Computed values

1. La5ScZn4, (110) film, about 8 Å thick, with Hg for the outermost Zn: HSE computed band gap 0.00 eV
2. SnRh$_6$Mg$_5$ in C2/m, no. 12, neutral Rh vacancy defect (next to 6 Mg and 2 Sn), relative to the pure elements, supercell of 36 atoms: rev-vdW-DF2 (remark: doubtful: it includes the strain energy of another functional's geometry) defect formation energy 0.87 eV